DFT results

We ran DFT-r2SCAN on an O atom (bonded to 3 Ga; 3.32 Å from the defect) at interstitial H (charge -1; as a hydroxyl; nearest metals Ga at 2.3 Å, Zn at 2.5 Å, Ga at 2.7 Å, Zn at 2.8 Å and Ga at 2.9 Å) in amorphous Ga-Zn-O with Ga:Zn = 2:1 (remark: such values missed their lab check; a learned potential made the glass; metals trap two of the electrons) and found that its C_Q(¹⁷O) is 5.68 MHz and its electric field gradient asymmetry parameter is 0.50.